Calculations on a complex of a substitutional selenium atom and a substitutional zinc atom in Si (elemental silicon) with r2SCAN yield a lowest energy found relative to the nearest-neighbour configuration for defects 3.85 Å apart in charge state 0 of 1.12 eV, a lowest energy found relative to the nearest-neighbour configuration for defects 4.52 Å apart in charge state 0 of 1.34 eV and a lowest energy found relative to the nearest-neighbour configuration for defects 5.45 Å apart in charge state 0 of 1.50 eV. Calculations on In on Hf's site next to In on Hf's site in monoclinic HfO2 [P21/c] with r2SCAN yield a lowest energy found relative to the nearest-neighbour configuration for defects 4.54 Å apart in charge state -2 of -0.03 eV. Calculations on Ca on Ga's site next to Mg on Ga's site in wurtzite GaN [P63mc] with r2SCAN yield a lowest energy found relative to the nearest-neighbour configuration for defects 4.5 Å apart in charge state -2 of -0.23 eV. Calculations on a complex of chlorine at the oxygen position and a vacant zinc site in ZnO (zinc monoxide) with r2SCAN yield a lowest energy found relative to the nearest-neighbour configuration for defects 3.23 Å apart in charge state -1 of 1.13 eV, a lowest energy found relative to the nearest-neighbour configuration for defects 3.79 Å apart in charge state -1 of 1.15 eV and a lowest energy found relative to the nearest-neighbour configuration for defects 4.57 Å apart in charge state -1 of 1.14 eV.